Computed values

the aqueous half-reaction [MoO2F(OH)(H2O)2] + e⁻ ⇌ [MoOF(OH)3]⁻ + H2O / LC-ωPBE-D3(BJ)/SMD//B3LYP-D4 with no outer waters and a literature proton hydration energy (remark: the same calculation in ωB97M-V/SMD missed its lab check; the method's mean absolute error on like measurements is 0.44 V) / standard reduction potential vs SHE 0.22 V
aqueous half-reaction [Cu(C2H4N4)(H2O)5]²⁺ + e⁻ ⇌ [Cu(C2H4N4)(H2O)2]⁺ + 3 H2O, ligand, in any protonation state: 3-amino-1,2,4-triazole / r²SCAN-D4/SMD//B3LYP-D4 with no outer waters and a literature proton hydration energy (remark: the same calculation in ωB97M-V/SMD missed its lab check; the method's mean absolute error on like measurements is 0.26 V) / standard reduction potential vs SHE 0.47 V
aqueous half-reaction [Pd(OH)4(H2O)2] + 2 H⁺ + 2 e⁻ ⇌ [Pd(OH)2(H2O)2] + 2 H2O / ωB97M-V/SMD//B3LYP-D4 with 12 explicit outer waters plus a DLPNO-CCSD(T) correction found without them (remark: the method's mean absolute error on like measurements is 0.09 V) / standard reduction potential vs SHE 1.52 V
the aqueous half-reaction [Ru(C5H7O2)(H2O)4]²⁺ + e⁻ ⇌ [Ru(C5H7O2)(H2O)4]⁺, ligand, in any protonation state: acetylacetonate / LC-ωPBE-D3(BJ)/SMD//B3LYP-D4 with no outer waters and a literature proton hydration energy (remark: the same calculation in ωB97M-V/SMD missed its lab check; the method's mean absolute error on like measurements is 0.44 V; a structure keeps a stray imaginary mode) / standard reduction potential vs SHE 0.21 V
aqueous half-reaction [MoO3(OH)]⁻ + 2 H2O + e⁻ ⇌ [MoO(OH)5]²⁻ / LC-ωPBE-D3(BJ)/SMD//B3LYP-D4 with no outer waters and a literature proton hydration energy (remark: the same calculation in ωB97M-V/SMD missed its lab check; the method's mean absolute error on like measurements is 0.44 V) / standard reduction potential vs SHE -1.50 V
2-electron reduction of [Sn(OH)3(H2O)3]⁺ to [Sn(OH)3]⁻ and 3 H2O in aqueous solution / LC-ωPBE-D3(BJ)/SMD//B3LYP-D4 with no outer waters and a literature proton hydration energy (remark: the same calculation in ωB97M-V/SMD missed its lab check; the method's mean absolute error on like measurements is 0.44 V) / standard reduction potential vs SHE -0.08 V
reduction [SnCl(OH)4(H2O)]⁻ + 2 H⁺ + 2 e⁻ → [SnCl(OH)2]⁻ + 3 H2O in aqueous solution / PBE0-D3(BJ)/SMD//B3LYP-D4 with no outer waters (remark: the same calculation in ωB97M-V/SMD missed its lab check; the method's mean absolute error on like measurements is 0.38 V) / standard reduction potential vs SHE 0.39 V
aqueous half-reaction [Cr(OH)2(H2O)4]⁺ + e⁻ ⇌ [Cr(OH)2(H2O)3] + H2O / LC-ωPBE-D3(BJ)/SMD//B3LYP-D4 with no outer waters and a literature proton hydration energy (remark: the same calculation in ωB97M-V/SMD missed its lab check; the method's mean absolute error on like measurements is 0.44 V) / standard reduction potential vs SHE -0.71 V
aqueous half-reaction [SnF2(OH)4]²⁻ + 2 H⁺ + 2 e⁻ ⇌ [SnF2(OH)2]²⁻ + 2 H2O / ωB97M-V/SMD//B3LYP-D4 with 12 explicit outer waters (remark: the method's mean absolute error on like measurements is 0.19 V) / standard reduction potential vs SHE -0.04 V
aqueous half-reaction [IrCl6]²⁻ + e⁻ ⇌ [IrCl6]³⁻ / LC-ωPBE-D3(BJ)/SMD//B3LYP-D4 with no outer waters and a literature proton hydration energy (remark: the same calculation in ωB97M-V/SMD missed its lab check; the method's mean absolute error on like measurements is 0.44 V) / standard reduction potential vs SHE 0.55 V
the aqueous half-reaction [Ce(C2O4)(H2O)6]²⁺ + e⁻ ⇌ [Ce(C2O4)(H2O)6]⁺, ligand, in any protonation state: oxalate / ωB97M-V/SMD//B3LYP-D4 with 12 explicit outer waters (remark: the method's mean absolute error on like measurements is 0.19 V) / standard reduction potential vs SHE 1.69 V
aqueous half-reaction [Ru(H2O)6]³⁺ + e⁻ ⇌ [Ru(H2O)6]²⁺ / ωB97M-V/SMD//B3LYP-D4 with no outer waters and a literature proton hydration energy (remark: this method missed its lab check; the method's mean absolute error on like measurements is 0.49 V) / standard reduction potential vs SHE 1.13 V
aqueous half-reaction [TeO2(OH)4]²⁻ + 2 H⁺ + 2 e⁻ ⇌ [TeO2(OH)2]²⁻ + 2 H2O / ωB97M-V/C-PCM//B3LYP-D4 with no outer waters (remark: the same calculation in ωB97M-V/SMD missed its lab check) / standard reduction potential vs SHE 0.82 V
aqueous half-reaction [Co(H2O)6]³⁺ + e⁻ ⇌ [Co(H2O)6]²⁺ / ωB97M-V/SMD//B3LYP-D4 with 12 explicit outer waters (remark: the method's mean absolute error on like measurements is 0.19 V) / standard reduction potential vs SHE 1.86 V
aqueous half-reaction [MoO(OH)3(H2O)] + H2O + e⁻ ⇌ [Mo(OH)5(H2O)]⁻ / PBE0-D3(BJ)/SMD//B3LYP-D4 with no outer waters and a literature proton hydration energy (remark: the same calculation in ωB97M-V/SMD missed its lab check; the method's mean absolute error on like measurements is 0.38 V) / standard reduction potential vs SHE -1.19 V
aqueous half-reaction [Sn(C6H4O2)(OH)2(H2O)2] + 2 H⁺ + 2 e⁻ ⇌ [Sn(C6H4O2)(H2O)2] + 2 H2O, ligand, in any protonation state: catecholate / DLPNO-CCSD(T)/CBS//B3LYP-D4 plus ωB97M-V/SMD solvation with no outer waters (remark: the same calculation in ωB97M-V/SMD missed its lab check; the method's mean absolute error on like measurements is 0.29 V) / standard reduction potential vs SHE 0.28 V
aqueous half-reaction [CeF4(H2O)4] + e⁻ ⇌ [CeF4(H2O)2]⁻ + 2 H2O / ωB97M-V/C-PCM//B3LYP-D4 with no outer waters and a literature proton hydration energy (remark: the same calculation in ωB97M-V/SMD missed its lab check) / standard reduction potential vs SHE 0.52 V
the aqueous half-reaction [VO3Cl]²⁻ + H2O + H⁺ + e⁻ ⇌ [VOCl(OH)3]²⁻ / LC-ωPBE-D3(BJ)/SMD//B3LYP-D4 with no outer waters (remark: the same calculation in ωB97M-V/SMD missed its lab check; the method's mean absolute error on like measurements is 0.44 V) / standard reduction potential vs SHE 0.58 V
aqueous half-reaction [NiF3(H2O)3] + e⁻ ⇌ [NiF3(H2O)3]⁻ / PBE0-D3(BJ)/SMD//B3LYP-D4 with 12 explicit outer waters (remark: the method's mean absolute error on like measurements is 0.19 V) / standard reduction potential vs SHE 2.62 V
the aqueous half-reaction [Ge(OH)3(H2O)2]⁺ + 2 e⁻ ⇌ [Ge(OH)3]⁻ + 2 H2O / ωB97M-V/SMD//B3LYP-D4 with 12 explicit outer waters (remark: the method's mean absolute error on like measurements is 0.19 V) / standard reduction potential vs SHE -0.50 V
aqueous half-reaction [WO2(OH)(H2O)3]⁺ + e⁻ ⇌ [WO(OH)3(H2O)2] / LC-ωPBE-D3(BJ)/SMD//B3LYP-D4 with no outer waters and a literature proton hydration energy (remark: the same calculation in ωB97M-V/SMD missed its lab check; the method's mean absolute error on like measurements is 0.44 V) / standard reduction potential vs SHE -0.15 V
aqueous one-electron redox couple [Ni(OH)2(H2O)4]⁺, H⁺/[Ni(OH)(H2O)5]⁺ / r²SCAN-D4/SMD//B3LYP-D4 with 12 explicit outer waters (remark: the method's mean absolute error on like measurements is 0.30 V) / standard reduction potential vs SHE 1.69 V
aqueous half-reaction [SnCl2(OH)4]²⁻ + 2 H⁺ + 2 e⁻ ⇌ [SnCl2(OH)2]²⁻ + 2 H2O / r²SCAN-D4/SMD//B3LYP-D4 with no outer waters (remark: the same calculation in ωB97M-V/SMD missed its lab check; the method's mean absolute error on like measurements is 0.26 V) / standard reduction potential vs SHE 0.07 V
aqueous one-electron redox couple [Ce(OH)3(H2O)4]⁺, H⁺/[Ce(OH)2(H2O)5]⁺ / r²SCAN-D4/SMD//B3LYP-D4 with no outer waters (remark: the same calculation in ωB97M-V/SMD missed its lab check; the method's mean absolute error on like measurements is 0.26 V; Ce's f orbital was held fixed, which can move it by several kJ/mol) / standard reduction potential vs SHE 0.29 V